{"compound": "neutral complex [Hf(C₅HF₆O₂)(OH)₃(H₂O)] in water", "system": "octahedral, singlet, ligand bound by 2 carbonyl O; ligand, in any protonation state: hexafluoroacetylacetonate", "method": "B3LYP-D4/C-PCM with 12 explicit outer waters", "average hafnium–carbonyl O bond length [Å]": 2.258, "average Hf–O distance to the hydroxo ligands [Å]": 2.011, "d_avg(Hf–OH₂) [Å]": 2.226, "number of solute–outer water hydrogen bonds with the solute as donor": 5, "total number of HBs accepted from the outer solvating waters": 4}